formula	system	method	ZPE [eV]
gaseous Pd(OAc)2	name: bis(acetato)palladium	ωB97X-D3(BJ)	2.836
gaseous SiCl2(NiPr2)⁻	singlet, anion of: dichloro(diisopropylamido)silicon	ωB97X-D3(BJ)	5.408
gaseous Zr(SiH3)(OMe)3⁻	doublet, anion of: trimethoxo(silyl)zirconium	ωB97X-D3(BJ)	3.958
gaseous GaMe(OtBu)⁻	singlet, anion of: (tert-butoxo)(methyl)gallium	ωB97X-D3(BJ)	4.324